First-principles data

PdRhO2 in No. 166 by HSE06 -> N(E) within ~0.2 eV of EF 0.092 states/eV per atom
MoW4N5 in No. 187, Bi_W (site 1 of 2), 1 in 16 by AM05 (remark: doubtful: it includes the strain energy of another functional's geometry) -> ΔE_sub 1.7 eV
Ru2LaMgGe2 in No. 99, Cu_Ru, 1 in 8 by PBEsol -> N(E) within ~0.4 eV of EF 0.535 states/eV per atom
In6P3As2Sb in No. 1, neutral Sb_P (site 3 of 3), 36-atom cell by r2SCAN -> calculated largest gap near EF 0.439 eV, calculated ε(lowest unoccupied) − ε(highest occupied) 0.439 eV
Li2BrI in No. 122, (110)-oriented surface, 10.7 Å film by HSE06 -> calculated lowest direct bandgap 5.569 eV
K2AgSb in Cmcm, Cd substituting for Ag, 1 in 8 by r2SCAN (remark: doubtful) -> total spin moment per cell 0.499 Bohr magnetons, maximum atom-resolved spin moment 0.041 Bohr magnetons
Sc2Ge in No. 129 by PBEsol -> average volume per atom 20 Å3/atom
YLi3As2, (10-10)-cut slab, about 11 Å thick (on the ordered crystal's own axes), with In for the outermost Li by r2SCAN -> workfunction 4.8 eV
V2CSn MAX phase in No. 194, (11-20)-oriented surface, 4.6 Å film by r2SCAN -> workfunction 4.0 eV
Al6RuSi2 in No. 189, (10-10)-oriented surface, 11.7 Å film by r2SCAN+SOC -> workfunction 3.8 eV
Pt9Cu2In in P4/mmm, neutral Pt vacancy (site 1 of 4), 24-atom cell, from the pure elements by MACE-MPA-0 (machine-learned potential) -> E_f 0.8 eV
In2Ca3As4 in No. 12 by MS1 (remark: doubtful: it includes the strain energy of another functional's geometry) -> formation enthalpy -0.8 eV per atom
SnRh2Cr in No. 123, Pt_Rh, 1 in 16 by r2SCAN -> N(E) within ~0.4 eV of EF 0.571 states/eV per atom, spin polarization near EF 53.51 %, total spin moment per cell 30.15 Bohr magnetons, maximum atom-resolved spin moment 3.531 Bohr magnetons
PdBa2O3 in No. 71, (001)-oriented surface, 19.8 Å film by r2SCAN -> valence band maximum below the vacuum level 2.4 eV
In9LaCa2 in No. 123, Sr_Ca, 1 in 4 by PBEsol -> ΔE_sub 0.1 eV
Ta2TiC2 in No. 15 by r2SCAN -> unit-cell edge length a 5.368 Å, unit cell dimension b 9.317 Å, c 5.384 Å, ρ 11.37 g/cm³, avg. NN distance rNN 2.123 Å, β angle of the conventional unit cell 109.7 deg